Computed values

ZrIr6Ga5 (Cmmm) by r2SCAN -> energy of formation -0.56 eV/atom
tetragonal K5TlF8 (No. 82) by r2SCAN -> r2SCAN gap without the coupling 3.68 eV
orthorhombic Ca3SiP4 (No. 62) by r2SCAN -> electrons per atom (filled shells, Si 3p) 2.6, electrons per atom (filled shells, P 3p) 4.3, band centre from the valence band top (filled shells, P 3p) -2.39 eV
triclinic Mn2V3Sb(PO4)6 (No. 1) by r²SCAN+U -> shear modulus 53.7 GPa, Young's modulus 143 GPa, Poisson ratio 0.33, density 3.53 g/cm³, hydrostatic bulk modulus 140 GPa, universal anisotropy index 0.28